At the optB88-vdW level, substitutional gold on the nickel site in RuNiCu₈Al₂ in #156 (site fraction 1/4) shows a DOS within ~0.4 eV of EF of 0.524 states/eV per atom.

According to HSE, Nb₁₇FeS₁₈ in #160 has a DOS within ~0.4 eV of EF of 0.466 states/eV per atom.

According to GGA-PBEsol, substitutional rhenium on the molybdenum site in ordered W₀.₅Mo₀.₅RhCo₂ in #38 (site fraction 1/4) has a DOS within ~0.4 eV of EF of 0.851 states/eV per atom, a spin polarization around the Fermi energy of -1.36 %, a net spin magnetic moment per cell of 6.281 μB and a largest on-site spin moment of 0.544 μB.

According to r²SCAN, substitutional bismuth on the germanium site (site 1 of 3) in La₂Cu₄Ge₃As in #99 (site fraction 1/9) has a DOS within ~0.4 eV of EF of 0.270 states/eV per atom.

According to r²SCAN, Ag₃Al in #15 has a DOS within ~0.4 eV of EF of 0.272 states/eV per atom.

At the MS-PBEl level, a neutral silicon self-interstitial in YAg₂Si₂ in #139 (25-site supercell) shows a DOS within ~0.4 eV of EF of 0.232 states/eV per atom.

According to r²SCAN+SOC, a neutral Zr vacancy (site 1 of 2) in Zr4SnC2Sb in P-6m2 (32-atom cell) has a DOS within ~0.4 eV of EF of 0.377 states/eV per atom.

According to r²SCAN+rVV10, a neutral tantalum vacancy (site 1 of 2) in Ta₂NbWC₂ in #156 (24-site supercell) has a DOS within ~0.4 eV of EF of 0.354 states/eV per atom.